Calculated properties

Q: What does PBEsol give for Mg-Ti co-doped wurtzite AlN with 8.33% Mg and 8.33% Ti on the cation sites ((0001) film, -2% biaxial strain, one Al40Mg4Ti4N48 SQS) (remark: the same calculation in r2SCAN+rVV10 missed its lab check)?
A: The piezoelectric coupling coefficient k_t^2 is 6.0 %.